With DFT-PBEsol, we obtain for Hf2NiC (space group Cmcm) a density of states within about 0.2 eV of the Fermi level of 0.430 states/eV per atom.
Calculations on Sc3Co2Zn3 intermetallic (space group #189) with DFT (LDA) yield a density of states within about 0.4 eV of the Fermi level of 0.808 states/eV per atom.
With DFT-PBEsol, we obtain for the (010) surface of PbSn5Te6 (space group C2/m) (20.1 Å film) a calculated band gap of 0.00 eV.
Calculations on the (100) surface of ScTaGa (space group P4/nmm) (9.7 Å film) with rev-vdW-DF2 yield a work function of 3.84 eV.
With WC, we obtain for the (100) facet of Ta2NbWRu2 intermetallic (space group #65) (6.7-Å-thick slab) (remark: doubtful: it includes the strain energy of another functional's geometry) a surface energy of 2.94 J/m².
With PET-OMAD-S (machine-learned potential), we obtain for RuCu5 intermetallic (space group #12) (remark: without LO-TO splitting) a highest zone-center phonon of 259 cm⁻¹.
With MS-B86bl, we obtain for lead substituting for tin (Pb(Sn)) in AgCu4Sn intermetallic (space group #216) (1 in every 4 substituted) a density of states within about 0.4 eV of the Fermi level of 0.367 states/eV per atom.
With rev-vdW-DF2, we obtain for cadmium substituting for copper (Cd(Cu)) in LaCu2Sb2Se2O4 (space group #69) (1 in every 6 substituted) (remark: doubtful: the average over energy may be far from the value at the Fermi level itself, and can even change the other way) a density of states within about 0.4 eV of the Fermi level of 0.209 states/eV per atom.